Computed values

At the DFT-r2SCAN level, VInMg₂N₄ (Pmn2₁) shows a n (E ∥ a) of 2.520, a refractive index for light polarized along the b axis of 2.247 and an index of refraction for c-polarized light of 2.454.
According to DFT-r2SCAN, YLaO₃ (C2) has a refractive index n for polarisation along θ = 38° from z, φ = 180° from x of 1.974, a refractive index for light polarized along the b axis of 1.975 and a refractive index n for polarisation along θ = 52° from z, φ = 0° from x of 1.979.
As measured, SeO2 (P42/mbc) has a refractive index of 1.76 (at 589 nm, in the basal plane) and a refractive index of 1.76 (at 589 nm). At the DFT-r2SCAN level, gamma-SeO₂ shows a n (E ∥ a) of 2.165, a refractive index for light polarized along the b axis of 1.975 and an index of refraction for c-polarized light of 1.830.
According to DFT-r2SCAN, Sn₂IF₃ (C222₁) has a n (E ∥ a) of 2.194, a refractive index for light polarized along the b axis of 1.989 and an index of refraction for c-polarized light of 2.160.
At the DFT-r2SCAN level, SrGeO₃ (P2₁2₁2₁) shows a n (E ∥ a) of 1.750, a refractive index for light polarized along the b axis of 1.745 and an index of refraction for c-polarized light of 1.736.
At the DFT-r2SCAN level, Ba3Sb2P (P-62m) shows an ordinary refractive index of 2.588 and an index of refraction for c-polarized light of 3.386.
According to DFT-r2SCAN, SnGe₄O₉ (C2) has a refractive index n for polarisation along θ = 44° from z, φ = 180° from x of 1.892, a refractive index for light polarized along the b axis of 1.931 and a refractive index n for polarisation along θ = 46° from z, φ = 0° from x of 1.972.
At the DFT-r2SCAN level, BaAg2SiSe4 (I-42m) shows an ordinary refractive index of 2.653 and an index of refraction for c-polarized light of 2.412.
According to DFT-r2SCAN, BiCaO₃ (R3) has an ordinary refractive index of 2.449 and an index of refraction for c-polarized light of 2.469.
According to DFT-r2SCAN, Cs₂Te₃ (Cmc2₁) has a n (E ∥ a) of 3.222, a refractive index for light polarized along the b axis of 2.007 and an index of refraction for c-polarized light of 2.840.
According to DFT-r2SCAN, Sn₂Mg₂As₃P (C2) has a refractive index for light polarized along the b axis of 2.996, a refractive index n for polarisation along θ = 23° from z, φ = 180° from x of 3.000 and a refractive index n for polarisation along θ = 67° from z, φ = 0° from x of 3.114.
According to DFT-r2SCAN, BiAl₂Sb (I4̄2d) has an ordinary refractive index of 3.465 and an index of refraction for c-polarized light of 3.465.
At the DFT-r2SCAN level, Li3TaO4 (Pmn21) shows a n (E ∥ a) of 1.719, a refractive index for light polarized along the b axis of 1.700 and an index of refraction for c-polarized light of 1.756.
According to DFT-r2SCAN, Ca₇H₁₂Cl₂ (P6̄) has an ordinary refractive index of 1.990 and an index of refraction for c-polarized light of 1.965.
At the DFT-r2SCAN level, Ca₃C₃Se (P6̄m2) shows an ordinary refractive index of 2.149 and an index of refraction for c-polarized light of 2.530.
At the r2SCAN and r2SCAN+rVV10 level, Cu3TaTe3S (R3m) shows an ordinary refractive index of 2.904 and an index of refraction for c-polarized light of 2.767.
At the DFT-r2SCAN level, Ga₂Ag₂Se₃S (C2) shows a refractive index n for polarisation along θ = 87° from z, φ = 0° from x of 2.672, a refractive index n for polarisation along θ = 3° from z, φ = 180° from x of 2.715 and a refractive index for light polarized along the b axis of 2.726.
According to DFT-r2SCAN, LaAlWO6 (P312) has an ordinary refractive index of 2.048 and an index of refraction for c-polarized light of 2.009.
At the DFT-r2SCAN level, BaNa₂Si₂O₆ (P2₁) shows a refractive index n for polarisation along θ = 77° from z, φ = 180° from x of 1.605, a refractive index for light polarized along the b axis of 1.617 and a refractive index n for polarisation along θ = 13° from z, φ = 0° from x of 1.626.
According to r2SCAN and r2SCAN+rVV10, GaAgTeSe (I2₁2₁2₁) has a n (E ∥ a) of 2.973, a refractive index for light polarized along the b axis of 2.972 and an index of refraction for c-polarized light of 2.965.
According to DFT-r2SCAN, Mo₂BiAgO₈ (I4̄m2) has an ordinary refractive index of 2.059 and an index of refraction for c-polarized light of 2.255.
At the r2SCAN and r2SCAN+rVV10 level, In2Te2S (Imm2) shows a n (E ∥ a) of 2.821, a refractive index for light polarized along the b axis of 2.880 and an index of refraction for c-polarized light of 2.665.
At the r2SCAN and r2SCAN+rVV10 level, BiAl₂P (I4̄2d) shows an ordinary refractive index of 3.258 and an index of refraction for c-polarized light of 3.261.
At the DFT-r2SCAN level, Bi₆TiO₁₆P₂ (C2) shows a refractive index n for polarisation along θ = 69° from z, φ = 0° from x of 2.171, a refractive index for light polarized along the b axis of 2.235 and a refractive index n for polarisation along θ = 21° from z, φ = 180° from x of 2.258.